According to DFT (PBE), LuYCo10 [P6/mmm] has a crystal density of 8.65 g cm⁻³, an E_compound − E_competing phases of 33 meV/atom, a cohesive energy of 4.99 eV atom⁻¹ and a D(E_F) of 1.68 per eV per atom.
According to DFT (r2SCAN), Al4 Ba3 Ge2 [P-62m, no. 189] has a magnetic moment of 0.0 μB/atom.
At the r²SCAN+U level, Br2 I1 Mo1 [Cmcm, no. 63] shows a mean atomic volume of 36 Å³ per atom.
At the DFT (r2SCAN) level, hexagonal K2SiF6 [P63mc] shows a magnetic moment of 0.0 μB/atom.
At the DFT (r2SCAN) level, monoclinic MoO2 [P2_1/c, no. 14] shows a crystal density of 6.47 g cm⁻³, an E_compound − E_competing phases of -105 meV/atom, a cohesive energy of 5.88 eV atom⁻¹ and a D(E_F) of 0.16 per eV per atom. Experimentally, it has a density of 6.34 g/cm³ (monoclinic) and a cohesive energy of 6.03 eV per atom (atomization enthalpy at 298 K, from measured heats, thermochemical cycle).
According to hybrid DFT (HSE06), F4 Hg1 Lu2 S2 [P-3m1, no. 164] has a calculated energy band gap of 2.6 eV.
At the hybrid DFT (HSE06) level, Au1 F4 Na1 [I4/mcm, no. 140] shows a magnetic moment of 0.0 μB/atom.
According to G₀W₀@r²SCAN, O6 P2 Ti1 [R-3, no. 148] has a calculated smallest vertical QP gap minus fundamental QP gap (G₀W₀ without e–h interaction) of 0.04 eV.